Relaxed structures from a DFT study of interstitial Ni at the Si core of the Frank partial of vacancy type in SiC (P63mc)

They can include metastable forms and reference structures, such as a clean host or a free molecule. Learned potentials proposed many of the starting structures, and made any amorphous part.

The defect in the dipole's cell (C360NiSi360, charge +2), relaxed in r2SCAN:
721
Lattice="15.9459 -19.0004 0.0069 16.0182 19.0004 0.1043 0 0 12.3107" pbc="T T T"
Si 19.469 -8.437 0.048
C 14.194 -6.489 0.048
C 21.251 -8.994 0.052
Si 24.794 -8.051 0.068
C 19.478 -6.546 0.071
Si 15.977 -5.931 0.067
Si 21.228 -5.871 0.078
Si 26.522 -5.31 0.084
C 16.028 -4.06 0.103
C 21.25 -4 0.092
C 10.708 -3.707 0.066
Si 17.786 -3.439 0.109
Si 12.547 -3.335 0.102
Si 22.978 -3.331 0.077
C 26.493 -3.345 0.083
C 17.869 -1.566 0.148
Si 21.333 -0.917 0.147
C 8.99 2.866 0.119
Si 21.247 3.99 0.14
C 10.689 5.606 0.116
Si 7.119 5.746 0.067
C 21.278 5.847 0.099
C 16.011 5.931 0.121
Si 12.458 6.373 0.119
Si 17.77 6.572 0.112
C 7.127 7.656 0.066
C 12.468 8.255 0.097
C 17.769 8.464 0.089
Si 10.66 8.676 0.089
Si 15.993 9.077 0.09
C 10.662 10.566 0.07
C 12.691 -1.51 0.185
Si 10.98 -0.869 0.234
Si 16.125 -0.935 0.159
C 16.125 0.93 0.191
Si 14.387 1.551 0.206
Si 19.535 1.552 0.216
C 14.295 3.411 0.161
C 19.495 3.42 0.15
Si 10.734 3.745 0.154
Si 16.031 4.058 0.151
C 11.044 0.92 0.293
C 21.283 0.909 0.291
Si 9.224 1.025 0.398
Si 6.36 0.232 1.222
C 4.495 -0.356 1.344
C 25.279 0.443 1.338
C 7.999 -3.316 1.405
C 2.631 -2.9 1.445
Si 4.462 -2.304 1.417
Si 0.804 0.328 1.427
C 16.788 -16.751 1.469
C 18.62 -14.198 1.519
C 13.235 -14.037 1.499
Si 15.036 -13.485 1.512
Si 20.409 -13.517 1.548
C 15.042 -11.57 1.541
C 9.73 -11.1 1.516
Si 13.286 -10.821 1.535
C 7.945 -8.386 1.498
Si 11.513 -8.146 1.536
C 6.165 -5.673 1.475
Si 7.971 -5.222 1.46
C 30.906 -0.304 1.543
Si 27.209 0.542 1.492
C 6.351 2.287 1.479
Si 2.672 2.881 1.469
C 20.402 -11.586 1.574
Si 18.608 -10.996 1.561
C 18.597 -9.096 1.581
C 13.264 -8.931 1.553
C 23.923 -8.746 1.604
Si 16.827 -8.458 1.576
Si 22.114 -8.31 1.598
C 16.842 -6.568 1.602
C 22.115 -6.438 1.611
C 11.518 -6.265 1.555
Si 18.604 -5.94 1.614
Si 13.337 -5.832 1.59
Si 23.858 -5.722 1.611
C 18.643 -4.065 1.64
C 13.396 -3.983 1.636
C 23.841 -3.897 1.604
Si 15.178 -3.418 1.648
Si 20.387 -3.41 1.644
Si 9.817 -3.009 1.608
Si 25.49 -2.991 1.621
C 29.112 -2.929 1.568
Si 24.24 -1.109 1.552
C 27.371 2.521 1.562
Si 29.197 3.033 1.577
Si 8.04 3.308 1.632
Si 23.876 3.794 1.569
C 8.03 5.22 1.618
C 23.935 5.638 1.578
Si 25.754 6.006 1.599
Si 9.777 6.095 1.647
Si 20.415 6.51 1.637
C 9.797 7.983 1.63
Si 7.981 8.37 1.608
C 15.125 8.423 1.633
C 20.419 8.39 1.617
Si 23.995 8.726 1.605
Si 13.332 8.937 1.632
Si 18.656 9.078 1.623
C 13.322 10.84 1.611
C 18.643 10.977 1.605
Si 11.515 11.286 1.611
Si 22.203 11.417 1.6
Si 16.862 11.633 1.605
C 11.502 13.209 1.604
C 16.843 13.557 1.585
Si 13.226 14.087 1.587
Si 18.643 14.175 1.577
Si 14.984 16.758 1.558
C 15.275 -1.554 1.695
C 20.49 -1.548 1.678
Si 13.547 -0.915 1.722
Si 18.722 -0.937 1.689
C 18.699 0.926 1.745
Si 16.956 1.563 1.728
C 11.68 3.323 1.704
C 16.897 3.439 1.692
C 22.093 3.355 1.681
Si 13.41 3.99 1.695
Si 18.64 4.057 1.686
C 13.373 5.843 1.662
C 18.642 5.931 1.654
Si 15.126 6.536 1.657
C 9.95 -1.178 1.802
C 13.569 0.927 1.754
Si 11.828 1.508 1.807
Si 22.166 1.514 1.872
C 8.765 -0.067 2.046
C 7.283 -0.558 2.611
Si 24.483 1.277 2.818
Si 7.183 -2.509 2.9
Si 3.574 0.308 2.917
C 14.045 -16.69 3.004
Si 15.881 -16.094 3.013
C 15.915 -14.172 3.046
Si 12.384 -13.294 3.043
Si 8.846 -7.847 3.038
C 8.832 -5.949 3.017
Si 5.315 -4.946 3.006
C 5.347 -3.002 2.967
C 1.724 -0.323 2.955
C 28.067 -0.269 3.043
C 3.59 2.239 2.999
Si 5.409 2.909 3.026
Si 17.716 -13.554 3.061
C 17.717 -11.636 3.093
C 12.383 -11.384 3.069
Si 15.943 -10.969 3.086
Si 21.264 -10.887 3.122
Si 10.637 -10.566 3.058
C 15.934 -9.074 3.107
C 21.251 -8.996 3.131
C 10.599 -8.677 3.068
Si 14.176 -8.366 3.099
Si 19.47 -8.437 3.126
Si 24.798 -8.047 3.145
C 14.194 -6.489 3.126
C 19.478 -6.547 3.149
C 24.8 -6.171 3.143
Si 15.978 -5.931 3.145
Si 10.66 -5.57 3.093
Si 26.522 -5.276 3.147
C 10.708 -3.707 3.143
Si 22.98 -3.321 3.142
C 26.497 -3.342 3.138
Si 28.164 -2.33 3.104
C 23.152 -1.424 3.103
Si 29.974 0.361 3.076
C 24.7 3.09 3.083
Si 26.547 3.331 3.11
C 5.385 4.873 3.079
C 26.602 5.247 3.133
Si 7.119 5.746 3.144
Si 23.074 6.331 3.132
C 7.127 7.656 3.144
C 23.078 8.203 3.141
C 10.663 10.563 3.149
C 21.305 10.847 3.141
C 15.976 10.983 3.147
Si 14.179 11.55 3.145
Si 19.54 11.588 3.14
C 14.148 13.496 3.127
C 19.529 13.508 3.119
Si 15.934 14.189 3.12
C 15.905 16.119 3.098
Si 17.735 16.753 3.085
Si 21.229 -5.871 3.154
C 16.028 -4.06 3.18
C 21.249 -4.002 3.172
Si 17.788 -3.439 3.186
Si 12.546 -3.335 3.179
C 17.871 -1.566 3.222
Si 16.128 -0.935 3.235
Si 21.352 -0.913 3.223
C 8.99 2.866 3.197
C 14.295 3.411 3.239
C 19.493 3.421 3.228
Si 10.734 3.745 3.231
Si 21.246 3.993 3.217
Si 16.031 4.058 3.228
C 10.689 5.606 3.194
C 16.012 5.931 3.199
C 21.277 5.85 3.177
Si 12.458 6.373 3.196
Si 17.771 6.572 3.19
C 12.469 8.254 3.175
C 17.77 8.464 3.166
Si 10.661 8.676 3.167
Si 21.322 8.958 3.152
Si 15.993 9.078 3.168
C 12.69 -1.51 3.262
Si 10.979 -0.869 3.311
C 16.127 0.93 3.267
Si 14.388 1.551 3.283
Si 19.537 1.553 3.293
C 11.044 0.92 3.37
C 21.279 0.914 3.371
Si 9.224 1.025 3.475
Si 6.36 0.232 4.3
C 4.495 -0.356 4.422
C 25.26 0.458 4.403
C 16.786 -16.751 4.546
Si 7.971 -5.222 4.538
C 7.999 -3.316 4.483
C 2.63 -2.9 4.521
Si 4.462 -2.304 4.495
Si 0.798 0.327 4.502
Si 27.189 0.538 4.549
Si 2.67 2.88 4.546
C 18.619 -14.199 4.597
C 13.234 -14.038 4.576
Si 15.034 -13.486 4.589
Si 20.408 -13.518 4.625
C 15.042 -11.57 4.619
C 9.731 -11.098 4.593
Si 18.607 -10.997 4.639
Si 13.286 -10.821 4.612
C 13.265 -8.931 4.631
C 7.944 -8.386 4.576
Si 11.513 -8.146 4.614
C 11.518 -6.265 4.632
C 6.165 -5.673 4.553
C 29.111 -2.929 4.647
Si 24.226 -1.102 4.607
C 30.897 -0.304 4.617
C 6.351 2.287 4.557
C 27.367 2.521 4.636
Si 23.874 3.808 4.644
Si 14.979 16.758 4.633
C 20.401 -11.587 4.652
C 18.597 -9.096 4.658
C 23.924 -8.745 4.682
Si 16.827 -8.458 4.654
Si 22.116 -8.309 4.674
C 16.842 -6.568 4.68
C 22.116 -6.438 4.689
Si 18.604 -5.939 4.69
Si 13.337 -5.832 4.667
Si 23.86 -5.715 4.68
C 18.642 -4.065 4.718
C 13.396 -3.983 4.714
C 23.843 -3.892 4.677
Si 15.177 -3.418 4.725
Si 20.386 -3.407 4.717
Si 9.817 -3.009 4.686
Si 25.493 -2.975 4.669
Si 29.192 3.031 4.65
Si 8.04 3.308 4.71
C 8.03 5.22 4.696
C 23.933 5.648 4.658
C 13.373 5.843 4.74
C 18.642 5.932 4.732
Si 25.754 6.009 4.675
Si 9.777 6.096 4.725
Si 15.126 6.537 4.734
Si 20.414 6.511 4.715
C 9.797 7.983 4.708
Si 7.982 8.371 4.685
C 15.124 8.424 4.711
C 20.419 8.392 4.696
Si 23.995 8.726 4.682
Si 13.331 8.939 4.709
Si 18.656 9.079 4.7
C 13.32 10.843 4.687
C 18.642 10.977 4.683
Si 11.513 11.294 4.684
Si 22.203 11.417 4.678
Si 16.861 11.633 4.682
C 11.498 13.215 4.677
C 16.842 13.557 4.662
Si 13.221 14.089 4.662
Si 18.643 14.175 4.654
C 15.274 -1.554 4.77
C 20.486 -1.546 4.752
Si 13.546 -0.914 4.798
Si 18.722 -0.937 4.765
C 13.569 0.928 4.831
C 18.696 0.927 4.821
Si 16.955 1.564 4.805
C 11.68 3.323 4.782
C 16.896 3.439 4.77
C 22.091 3.361 4.759
Si 13.41 3.99 4.773
Si 18.639 4.058 4.763
C 9.95 -1.178 4.88
Si 11.828 1.508 4.884
Si 22.16 1.52 4.947
C 8.765 -0.067 5.123
C 7.283 -0.558 5.689
Si 24.467 1.287 5.871
C 5.347 -3.002 6.044
Si 7.183 -2.509 5.977
C 1.72 -0.323 6.032
Si 3.573 0.308 5.994
C 14.043 -16.69 6.081
Si 15.88 -16.094 6.089
C 15.915 -14.172 6.123
Si 17.716 -13.555 6.139
Si 12.384 -13.294 6.118
C 12.384 -11.384 6.146
Si 10.638 -10.566 6.135
C 10.599 -8.678 6.147
Si 8.846 -7.847 6.115
C 8.832 -5.949 6.095
Si 5.315 -4.946 6.084
C 28.06 -0.265 6.115
Si 29.969 0.363 6.148
C 3.589 2.239 6.076
Si 5.409 2.909 6.104
C 17.717 -11.636 6.17
Si 15.942 -10.969 6.163
Si 21.263 -10.886 6.2
C 15.934 -9.074 6.185
C 21.251 -8.995 6.208
Si 14.176 -8.366 6.177
Si 19.47 -8.437 6.203
Si 24.796 -8.043 6.22
C 14.194 -6.489 6.204
C 19.478 -6.547 6.226
C 24.798 -6.165 6.221
Si 15.977 -5.931 6.222
Si 21.229 -5.87 6.228
Si 10.66 -5.57 6.171
Si 26.517 -5.268 6.212
C 21.249 -4.001 6.248
C 10.708 -3.707 6.221
Si 22.978 -3.317 6.206
C 26.493 -3.329 6.207
Si 28.163 -2.322 6.174
C 23.146 -1.422 6.176
C 24.697 3.096 6.159
Si 26.543 3.336 6.178
C 5.384 4.873 6.157
C 26.602 5.249 6.209
Si 7.119 5.746 6.222
Si 23.074 6.333 6.211
C 7.127 7.656 6.221
C 23.078 8.204 6.22
C 17.769 8.465 6.244
Si 10.66 8.679 6.244
Si 21.322 8.959 6.231
Si 15.993 9.078 6.245
C 10.662 10.569 6.226
C 21.304 10.848 6.219
C 15.975 10.983 6.225
Si 14.178 11.55 6.22
Si 19.54 11.588 6.218
C 14.147 13.496 6.203
C 19.529 13.508 6.197
Si 15.935 14.188 6.197
C 15.908 16.119 6.173
Si 17.737 16.752 6.161
C 16.027 -4.06 6.258
Si 17.785 -3.439 6.262
Si 12.547 -3.335 6.257
C 17.864 -1.566 6.296
C 12.691 -1.51 6.34
Si 16.123 -0.934 6.311
Si 21.342 -0.914 6.294
C 16.124 0.931 6.343
C 8.991 2.866 6.274
C 14.294 3.412 6.316
C 19.492 3.423 6.306
Si 10.735 3.746 6.309
Si 21.244 3.996 6.292
Si 16.03 4.059 6.305
C 10.69 5.607 6.272
C 16.011 5.932 6.277
C 21.277 5.852 6.256
Si 12.458 6.374 6.274
Si 17.77 6.573 6.267
C 12.468 8.256 6.252
Si 10.98 -0.869 6.389
C 11.044 0.92 6.448
C 21.271 0.914 6.446
Si 14.387 1.552 6.36
Si 19.53 1.554 6.369
Si 9.224 1.025 6.553
Si 6.36 0.232 7.377
C 4.495 -0.356 7.499
C 25.248 0.465 7.462
C 16.785 -16.751 7.623
C 6.165 -5.673 7.63
Si 7.971 -5.222 7.616
C 7.999 -3.316 7.561
C 2.631 -2.9 7.599
Si 4.463 -2.304 7.572
Si 0.802 0.329 7.58
Si 27.181 0.563 7.601
C 6.351 2.287 7.634
Si 2.671 2.88 7.623
C 18.619 -14.199 7.674
C 13.234 -14.039 7.654
Si 15.034 -13.486 7.666
Si 20.409 -13.518 7.703
C 15.041 -11.571 7.697
C 20.401 -11.586 7.73
C 9.731 -11.1 7.671
Si 18.607 -10.997 7.716
Si 13.286 -10.821 7.69
C 18.597 -9.096 7.736
C 13.264 -8.931 7.709
Si 16.827 -8.458 7.731
C 7.945 -8.386 7.654
Si 11.512 -8.146 7.692
C 11.518 -6.265 7.71
Si 13.336 -5.832 7.745
Si 25.484 -2.979 7.722
C 29.123 -2.932 7.713
Si 24.205 -1.087 7.673
C 30.891 -0.306 7.693
C 27.364 2.527 7.709
Si 29.192 3.032 7.724
Si 23.873 3.804 7.719
C 23.934 5.644 7.739
C 16.843 13.557 7.739
Si 13.229 14.084 7.739
Si 18.644 14.174 7.731
Si 14.992 16.757 7.707
C 23.923 -8.743 7.758
Si 22.114 -8.308 7.751
C 16.841 -6.569 7.758
C 22.116 -6.434 7.766
Si 18.603 -5.94 7.767
Si 23.857 -5.713 7.753
C 18.64 -4.066 7.796
C 13.396 -3.983 7.792
C 23.84 -3.882 7.756
Si 15.177 -3.418 7.803
Si 20.382 -3.409 7.79
Si 9.817 -3.009 7.763
C 15.275 -1.553 7.85
C 20.467 -1.548 7.819
Si 18.709 -0.936 7.837
Si 8.04 3.308 7.787
C 16.895 3.44 7.848
C 22.09 3.36 7.836
Si 18.637 4.06 7.84
C 8.03 5.22 7.774
C 13.372 5.844 7.817
C 18.641 5.933 7.81
Si 25.755 6.007 7.752
Si 9.777 6.096 7.802
Si 15.125 6.538 7.812
Si 20.414 6.511 7.794
C 9.796 7.984 7.785
Si 7.981 8.371 7.762
C 15.122 8.426 7.789
C 20.419 8.391 7.774
Si 23.995 8.726 7.761
Si 13.328 8.94 7.786
Si 18.656 9.079 7.778
C 13.316 10.849 7.765
C 18.642 10.977 7.761
Si 11.508 11.294 7.762
Si 22.203 11.417 7.755
Si 16.861 11.633 7.759
C 11.489 13.237 7.758
Si 13.547 -0.914 7.877
C 13.569 0.928 7.91
C 18.69 0.928 7.898
Si 16.95 1.565 7.882
C 11.68 3.323 7.86
Si 13.41 3.991 7.85
C 9.95 -1.178 7.957
Si 11.828 1.508 7.962
Si 22.142 1.52 8.018
C 8.765 -0.067 8.201
C 7.283 -0.558 8.766
Si 24.448 1.288 8.918
C 5.347 -3.002 9.122
Si 7.183 -2.509 9.055
C 1.723 -0.323 9.108
Si 3.575 0.308 9.071
C 14.039 -16.695 9.159
Si 15.884 -16.094 9.167
C 15.914 -14.173 9.201
Si 17.716 -13.555 9.217
Si 12.384 -13.295 9.196
C 17.717 -11.637 9.248
C 12.383 -11.386 9.224
Si 15.942 -10.969 9.241
Si 10.637 -10.567 9.213
C 10.599 -8.678 9.224
Si 8.846 -7.847 9.193
C 8.832 -5.949 9.172
Si 10.66 -5.57 9.249
Si 5.315 -4.946 9.162
C 23.094 -1.417 9.234
C 28.02 -0.249 9.189
Si 29.995 0.364 9.232
C 3.59 2.239 9.153
Si 5.409 2.909 9.181
C 24.701 3.081 9.243
C 5.385 4.873 9.235
Si 17.739 16.752 9.24
Si 21.263 -10.886 9.277
C 15.934 -9.074 9.263
C 21.252 -8.993 9.286
Si 14.176 -8.366 9.255
Si 19.469 -8.436 9.281
Si 24.792 -8.05 9.299
C 14.194 -6.489 9.282
C 19.479 -6.546 9.304
C 24.791 -6.163 9.299
Si 15.977 -5.931 9.3
Si 21.227 -5.869 9.305
Si 26.509 -5.315 9.305
C 16.027 -4.06 9.336
C 21.249 -3.998 9.326
C 10.708 -3.707 9.299
Si 17.786 -3.439 9.34
Si 12.547 -3.335 9.335
Si 22.97 -3.313 9.281
C 26.498 -3.277 9.285
Si 28.238 -2.372 9.26
Si 26.546 3.331 9.257
C 26.602 5.243 9.288
C 10.689 5.607 9.349
Si 7.118 5.746 9.299
C 21.277 5.849 9.335
Si 23.074 6.33 9.29
Si 17.77 6.573 9.345
C 7.126 7.657 9.298
C 23.078 8.202 9.298
C 12.467 8.257 9.33
C 17.769 8.465 9.322
Si 10.658 8.677 9.321
Si 21.322 8.958 9.309
Si 15.993 9.078 9.323
C 10.659 10.569 9.302
C 21.305 10.847 9.297
C 15.975 10.983 9.303
Si 14.179 11.55 9.3
Si 19.54 11.588 9.296
C 14.149 13.495 9.282
C 19.529 13.508 9.274
Si 15.938 14.187 9.275
C 15.909 16.119 9.252
C 17.868 -1.565 9.378
C 12.691 -1.51 9.418
Si 16.125 -0.934 9.391
Si 21.293 -0.912 9.36
C 16.125 0.931 9.423
Si 14.387 1.552 9.439
Si 19.521 1.557 9.446
C 8.99 2.866 9.352
C 14.294 3.412 9.394
C 19.491 3.423 9.384
Si 10.735 3.746 9.387
Si 21.245 3.993 9.372
Si 16.03 4.059 9.383
C 16.011 5.932 9.354
Si 12.458 6.374 9.351
Si 10.98 -0.869 9.467
C 11.044 0.92 9.526
C 21.258 0.913 9.518
Si 9.224 1.025 9.63
Ni 26.141 -1.302 9.86
Si 6.36 0.232 10.455
C 25.269 0.394 10.521
C 7.999 -3.316 10.638
C 4.496 -0.355 10.577
C 16.787 -16.751 10.701
C 13.235 -14.037 10.731
Si 15.037 -13.484 10.745
C 9.73 -11.102 10.749
C 7.945 -8.387 10.732
C 6.165 -5.673 10.708
Si 7.971 -5.222 10.693
C 2.631 -2.9 10.677
Si 4.463 -2.304 10.65
Si 24.011 -0.989 10.746
Si 0.806 0.329 10.657
C 6.352 2.287 10.712
Si 2.672 2.881 10.701
C 18.62 -14.199 10.752
Si 20.409 -13.517 10.78
C 15.041 -11.57 10.774
C 20.401 -11.586 10.807
Si 18.607 -10.996 10.794
Si 13.285 -10.822 10.767
C 18.597 -9.095 10.813
C 13.264 -8.932 10.786
C 23.922 -8.744 10.836
Si 16.827 -8.458 10.809
Si 22.115 -8.308 10.83
Si 11.512 -8.146 10.77
C 16.842 -6.568 10.835
C 22.116 -6.429 10.844
C 11.518 -6.265 10.788
Si 18.603 -5.94 10.846
Si 13.337 -5.832 10.823
Si 23.858 -5.722 10.84
C 23.843 -3.864 10.832
Si 9.817 -3.009 10.841
C 29.13 -2.94 10.812
C 30.898 -0.306 10.773
Si 27.277 0.594 10.759
C 27.373 2.533 10.799
Si 29.206 3.039 10.811
Si 23.877 3.794 10.799
C 23.934 5.637 10.816
Si 25.754 6.004 10.831
Si 7.98 8.37 10.84
Si 23.994 8.726 10.838
C 13.319 10.845 10.843
C 18.643 10.977 10.838
Si 11.512 11.286 10.84
Si 22.203 11.417 10.833
Si 16.861 11.633 10.837
C 11.494 13.223 10.832
C 16.843 13.557 10.818
Si 13.234 14.078 10.822
Si 18.644 14.174 10.809
Si 14.998 16.755 10.794
C 18.642 -4.065 10.873
C 13.396 -3.983 10.869
Si 15.177 -3.418 10.881
Si 20.383 -3.409 10.873
Si 25.526 -3.129 10.881
C 15.276 -1.554 10.928
C 20.48 -1.546 10.912
Si 18.714 -0.936 10.924
Si 8.04 3.308 10.865
C 11.68 3.323 10.938
C 22.096 3.348 10.914
C 16.896 3.44 10.926
Si 13.41 3.991 10.928
Si 18.638 4.059 10.92
C 8.03 5.221 10.851
C 13.372 5.843 10.895
C 18.642 5.932 10.888
Si 9.777 6.096 10.88
Si 15.125 6.537 10.89
Si 20.414 6.51 10.872
C 9.796 7.984 10.863
C 15.123 8.425 10.867
C 20.419 8.391 10.851
Si 13.33 8.938 10.865
Si 18.656 9.078 10.856
C 9.95 -1.178 11.035
Si 13.547 -0.914 10.955
C 13.569 0.928 10.988
C 18.694 0.927 10.979
Si 11.828 1.508 11.04
Si 16.952 1.564 10.962
Si 22.147 1.508 11.09
C 8.765 -0.067 11.278
C 7.283 -0.558 11.844
Si 7.183 -2.509 12.133
Si 3.575 0.308 12.149
Si 24.5 1.24 12.079
C 14.051 -16.686 12.238
Si 15.886 -16.091 12.247
C 8.832 -5.949 12.25
Si 5.315 -4.946 12.239
C 5.347 -3.002 12.2
C 1.723 -0.323 12.187
C 3.59 2.239 12.232
C 15.917 -14.17 12.279
Si 17.717 -13.553 12.295
Si 12.384 -13.295 12.277
C 17.718 -11.635 12.326
C 12.382 -11.386 12.302
Si 15.943 -10.968 12.319
Si 10.636 -10.568 12.291
C 15.934 -9.074 12.34
C 10.599 -8.679 12.302
Si 14.176 -8.366 12.332
Si 8.846 -7.847 12.271
Si 10.66 -5.57 12.326
Si 28.177 -2.321 12.338
C 23.165 -1.44 12.344
C 28.095 -0.248 12.289
Si 29.994 0.369 12.319
Si 5.409 2.909 12.259
C 24.705 3.062 12.304
C 5.385 4.873 12.312
C 15.911 16.118 12.334
Si 17.739 16.752 12.319
Si 21.263 -10.886 12.355
C 24.794 -6.169 12.375
Si 26.551 3.332 12.351
C 26.6 5.242 12.367
Si 23.074 6.329 12.366
C 23.078 8.202 12.375
Si 21.322 8.958 12.386
C 21.305 10.847 12.374
C 15.976 10.982 12.38
Si 14.179 11.547 12.38
Si 19.54 11.587 12.373
C 14.15 13.492 12.362
C 19.529 13.508 12.352
Si 15.938 14.187 12.354
